Calculated properties

| formula | space group | case | method | computed E_gap [eV] |
|---|---|---|---|---|
| Ca4GeS5 | I4 | at 2 GPa | HLE17 | 2.86 |
| half-Heusler TiPtGe | No. 216 | ε_[001] = +1%, uniaxial | r2SCAN meta-GGA | 1.07 |